Within r2SCAN, an N vacancy with added 2 H near the interface of Si3N4 on the polar faces of GaN (1.4 Å into the GaN from interface 1, the Ga face, (0001), of GaN against Si3N4) (remark: one site in one model; shallow levels aren't counted; the passivant doesn't stay bonded at the defect; its depth differs with its charge) is found to have a stable charge with the Fermi level at the VBM of GaN of 3 e and a stable charge with the Fermi level at the CBM of GaN of 1 e.

Within TASK, a Ga dangling bond (backed by three N) with added SH near the interface of HfO2 on GaN(0001) (0.7 Å into the GaN from interface 1, the Ga face, (0001), of GaN against HfO2) (remark: one site in one model; shallow levels aren't counted; a lower structure may be missing; the passivant also bonds to other atoms; its depth differs with its charge) is found to have a stable charge with the Fermi level at the VBM of GaN of 2 e and a stable charge with the Fermi level at the CBM of GaN of 0.00 e.

Within HSE06, a V_N–O pair near the SiO2/GaN(1-100) heterointerface (0.5 Å into the GaN from interface 1) (remark: one site in one model; shallow levels aren't counted) is found to have a stable charge with the Fermi level at the VBM of GaN of 1 e and a stable charge with the Fermi level at the CBM of GaN of -1 e.

Si on Ga's site with added H near the interface of Al2O3 on GaN(0001) (6.1 Å into the GaN from interface 1, the Ga face, (0001), of GaN against Al2O3) was studied in r2SCAN (remark: one site in one model; shallow levels aren't counted; the passivant doesn't stay bonded at the defect), where its stable charge with the Fermi level at the VBM of GaN equals 2 e and its stable charge with the Fermi level at the CBM of GaN equals 0.00 e.